Calculated properties

At the r2SCAN on HSE06 geometries level, interstitial B in 4H-SiC [P63mc] (4H polytype, charge +2, spin 1/2, about C3v symmetry, nucleus: Si with 4 C at 1.88 to 1.91 Å, 3.93 Å from the atom with the most spin, mean of 3 alike) shows an atomic spin population (Voronoi partitioning) of 0.004 electrons.
At the DD-PBE0 on HSE06 geometries level, a vacancy of N in Si2N2O [Cmc21] (charge +2, spin 1/2, about C1 symmetry, nucleus: Si with 1 O at 1.62 Å and 3 N at 1.71 to 1.75 Å, 2.91 Å from the atom with the most spin) (remark: this charge is never the stable one) shows an atomic spin population (Voronoi partitioning) of 0.006 electrons.